Computed values

* ordered Al0.5Ga0.5PTe2Se2 (space group P1, #1), uniaxial [100] strain of -0.5%: r2SCAN cell volume per atom 30.5 Å^3/atom
* Al3Co4Cu (space group P4mm, #99): PBEsol formation energy per atom -0.18 eV atom⁻¹
* As2BiCa4Mg2Sb (space group Cm, #8): r2SCAN shortest Bi–X distance (X in the first shell) 2.945 Å, largest Bi–ligand distance in the first coordination shell 3.307 Å
* CeNiMg3Al (space group Cmcm): MS1 (remark: doubtful: it includes the strain energy of another functional's geometry) formation energy per atom -0.11 eV atom⁻¹
* O6SrTeZr (space group P312, #149), at a pressure of 9 GPa: HLE17 electron band mass 0.78 m_0
* NbSi2Ti3 (space group Cmmm, #65): r2SCAN mass density 5.174 g/cm3, mean distance to the closest neighbouring atom 2.585 Å, lattice parameter a 4.980 Å, lattice parameter b 8.722 Å, c 8.649 Å
* Sr3Zn3SeTeS4 (space group C2): HSE06 mass density 4.460 g/cm3, mean distance to the closest neighbouring atom 2.655 Å, lattice parameter a 7.487 Å, lattice parameter b 12.01 Å, c 13.25 Å, ∠(a, c) of the conventional cell 97.00 °
* TiAl7 (space group Fm-3m): r2SCAN calculated electronic band gap 0.00 eV
* CoGeSm (space group P4/nmm, #129): PBEsol magnetic moment 2.03 Bohr magnetons per atom
* Ag3PSe4 (space group Pmn21, #31), biaxial ε∥ = -1.5%, (001) plane: PBEsol calculated minimum direct band gap 0.545 eV
* LaCa6 (space group R-3): HSEsol calculated electronic band gap 0.00 eV
* As3GaIn5N3 (space group P3m1, #156), at a pressure of 5 GPa: PBEsol cell volume per atom 16.1 Å^3/atom
* CSi7 (space group P-4m2, #115): PBEsol bulk elastic modulus 108 GPa
* AgPt6Zr (space group P4/mmm, #123), biaxial ε∥ = -2.4%, (001) plane: PET-OMat-S (machine-learned potential) cell volume per atom 16.0 Å^3/atom
* CoCrLa2O6 (space group R-3, #148): PBEsol formation energy per atom -2.59 eV atom⁻¹
* Li5O5Sb (space group C2/m, #12): r2SCANh calculated minimum direct band gap 5.114 eV